First-principles data

Q: What does r²SCAN+U give for orthorhombic MnBe2I6 in Ibam?
A: The formation energy is -0.71 eV/atom.